Calculated properties

| Compound | System | Method | Remark | Ne Bader charge [e] | max. atomic displ. (host atoms) [Å] | ΔE_strain of the amorphous host [eV] |
|---|---|---|---|---|---|---|
| normal-density SiO₂ continuous random network generated by bond switching | one Ne atom, energetically preferred site in one glass model, centered 3.1 Å from the nearest atom of the unperturbed network, closest approach Ne–O at 3.10 Å, guest at rest | r2SCAN+rVV10 | the glass is a bond-switching model | -0.01 | 0.01 | 0.00 |
| P-doped amorphous SiO2 (PSG) with eight Si atoms for every P atom (simulation cell Si₃₂P₄O₇₄) | one Ne atom, at the transition state in the bottleneck of one simulation cell, within a ring of 6 Si and 6 O, centered 2.25 Å from the nearest atom of the unperturbed glass, shortest contact Ne···O 2.46 Å | r2SCAN+rVV10 | the glass is a bond-switching model; the top is approximate, as no saddle converged | -0.03 | 0.89 | 0.19 |